TiRh3 (space group Pm-3m) by hybrid DFT (HSE06) → average DOS within approximately ±0.4 eV of the Fermi level 0.585 states/eV per atom
BaLaAu₄ (100) (space group No. 119), t_film = 4.2 Å by r2SCAN+SOC (remark: doubtful: it includes the strain energy of another functional's geometry) → γ_surf 0.80 J/m2
cubic pyrochlore calcium pyrotantalate, Ge-for-O substitution (next to 4 Ca), substitution level 1/28 by MS-PBEl → total magnetic moment per cell 2 Bohr magnetons, maximum local spin moment 0.697 Bohr magnetons
Nb₃Mo₁₃ (space group No. 38), neutral C at an interstitial site, periodic cell with 32 atoms by DFT (r2SCAN) → average DOS within approximately ±0.4 eV of the Fermi level 0.550 states/eV per atom